Simulation summary

CdO6WZr (P42nm)
functional: DFT (r2SCAN)
effective mass of electrons: 1.70 m0